First-principles data

cubic TaRhCoCu in F-43m, cubic was studied in r2SCAN-L, where its average DOS within approximately ±0.2 eV of the Fermi level equals 0.315 states/eV per atom and its average vF equals 3.944 10⁵ m/s.

BaIrGe in P4/nmm was studied in DFT (PBEsol), where its average DOS within approximately ±0.2 eV of the Fermi level equals 0.741 states/eV per atom.

tetragonal ordered Zr0.5Ti2.5Fe2Cu in I4/mmm, tetragonal was studied in DFT (r2SCAN), where its length of lattice vector a equals 4.229 angstrom, its lattice constant c equals 18.45 angstrom, its ρ equals 6.853 g/cm3 and its mean nearest-neighbour (NN) spacing equals 2.576 angstrom.

monoclinic Ca2MoO5 in C2, monoclinic ((001) biaxial strain, ε = -1.5%) was studied in SevenNet-0 (machine-learned potential), where its energy difference ΔE with respect to the unstrained lattice equals 2.362 meV/atom and its mean in-plane stress (negative in compression) equals -1.633 GPa.

triclinic CaMgO4 in P-1, triclinic (P-1 configuration, 58% heteroatomic pairs) was studied in DFT (r2SCAN), where its average volume per atom equals 11.2 Å^3/atom.

Within HISS, triclinic GaSeTe in P1, triclinic is found to have a calculated Eg (direct) of 1.921 eV and a mh* (harmonic average over directions) of 0.406 m_e.

Bi4As2Se3 in P-3m1 (-0.75% uniaxial strain along [1-100]) was studied in HSE06+D3, where its mean lateral strain ε_lat equals 0.242 %.

Ti5Si in R32 (at 5 GPa) was studied in DFT (r2SCAN), where its average volume per atom equals 15.6 Å^3/atom.